First-principles data

## Cd3Be2S5 (space group Imm2)
PBEsol results
average volume per atom: 19.9 Å3/atom

## Ir2Nb3Zr3 (space group Pmm2), [100]–[001] shear strain: +1.12%
r2SCAN results
electronic DOS in a window of about ±0.2 eV centered on the Fermi energy: 0.815 states/eV per atom
E_strained − E_unstrained: 0.310 meV atom⁻¹
shear stress component: 0.491 GPa

## AlCo8Nb2Ta (space group R3m)
MACE-MPA-0 (machine-learned potential) results
bulk modulus B: 221 GPa

## Au2Cu3Pd3 (space group Cmmm)
r2SCAN results
maximum first-shell bond length around copper: 2.833 Å

## Zn2BaRb2S4 (space group P-1), P-1 ordering, 50% unlike pairs
r2SCAN results
energy per atom referenced to the C2/m atomic arrangement: 22.24 meV atom⁻¹

## BeCu2PbSe4 (space group Aem2)
r2SCAN results
computed Eg: 0.00 eV

## Pb3CdS2Se2 (space group R3m)
HSE06 results
computed lowest direct bandgap: 1.028 eV

## BiIn2LaSe4 (space group P2/m), -1.2% biaxial strain parallel to (010)
HSE06 results
remark: doubtful: the gap is so narrow that the bands may be crossed or inverted
computed lowest direct bandgap: 0.762 eV